isolated neutral Cr–Nb atom pair, lowest electronic state identified / scalar-relativistic r2SCAN / energy of the next electron configuration found above the lowest (0.4 Å apart) 0.02 eV / energy of the next electron configuration found above the lowest (0.5 Å apart) 0.89 eV / energy of the next electron configuration found above the lowest (0.6 Å apart) 0.06 eV / energy of the next electron configuration found above the lowest (1.6 Å apart) 0.40 eV / energy of the next electron configuration found above the lowest (1.8 Å apart) 0.24 eV / energy of the next electron configuration found above the lowest (2 Å apart) 0.61 eV
isolated neutral H–Co atom pair, lowest electronic state identified / scalar-relativistic r2SCAN / energy of the next electron configuration found above the lowest (0.5 Å apart) 0.20 eV / energy of the next electron configuration found above the lowest (0.6 Å apart) 0.21 eV / energy of the next electron configuration found above the lowest (0.7 Å apart) 0.10 eV / energy of the next electron configuration found above the lowest (0.8 Å apart) 0.07 eV / energy of the next electron configuration found above the lowest (0.9 Å apart) 0.02 eV / energy of the next electron configuration found above the lowest (1 Å apart) 0.05 eV